the aqueous cleavage of the Ga-O bond of Ga(OH)2(H2O)-OZn(OH)(H2O)2 (a cluster model of an oxide of In, Ga, Zn or Sn, such as IGZO or ITO) by HF with H3O⁺ (3 further explicit waters, etchant at 1 mol/L, its parts already together, a path on which the metal first binds the new group) was studied in LC-ωPBE-D3(BJ)/SMD//B3LYP-D4 (remark: this method missed its lab check; the change with temperature is unreliable; the metal has fewer neighbors than in many solids, so may react far more easily than its film; the metal may hold too few waters; ωB97M-V's barriers on metals are below measured ones; forms with a further bridge, which can be much lower, were left out), where its common logarithm of the transition-state theory (TST) rate per bond per second with 1 molar pre-associated etchant at 80 °C equals 5.5.
Within r²SCAN, cobalt aluminide (CoAl) (Pm3̄m, #221) (relaxed [100] tensile loading at a fixed hydrostatic pressure of 4 GPa, with the pressurized crystal as the stress and strain reference) (remark: run without spin, though a magnetic state lies lower at the highest stress; past the first instability in r2SCAN) is found to have a bond length d of the most stretched Co–Co pair at a tensile strain of 27.5% of 3.572 Å, a bond length d of the most stretched Co–Co pair at a tensile strain of 30% of 3.642 Å, a bond length d of the most stretched Co–Co pair at a tensile strain of 32.5% of 3.712 Å, a bond length d of the most stretched Co–Co pair at a tensile strain of 35% of 3.783 Å, a bond length d of the most stretched Co–Co pair at a tensile strain of 37.5% of 3.853 Å and a bond length d of the most stretched Co–Co pair at a tensile strain of 40% of 3.923 Å.
Within r2SCAN ΔSCF on r2SCAN+rVV10 geometries, a Cl atom (bonded to Ge of the surface) of the adsorbed product of the step ZrCl4 → ZrCl3* + Cl* on bare Ge(100), with buckled dimers (p(2×2)) (coverage 0.78 per nm²) (remark: not checked against measurements; the product may have lower forms) is found to have a Cl 2p3/2 binding energy minus that of Cl bonded to Zr in gaseous ZrCl₄ of -2.94 eV, an initial-state term of ΔEB(Cl 2p3/2) relative to Cl attached to Zr in ZrCl₄ gas of -0.99 eV and a final-state effect on the Cl 2p3/2 core-electron binding energy shift from Cl bonded to Zr in gaseous ZrCl₄ of -1.95 eV.
Within RPBE//r2SCAN+rVV10, the reaction 1/2 O2(g) → O(surface) on initially bare Ir(111), after adsorbing 3.9 O per nm² (0.76 nm² cell) (remark: r2SCAN+rVV10 missed its lab check) is found to have a cumulative average reaction energy up to this coverage, starting from zero of -1.39 eV and an average ΔE of reaction over the coverage range from 1.3 per nm² to the present coverage of -1.36 eV.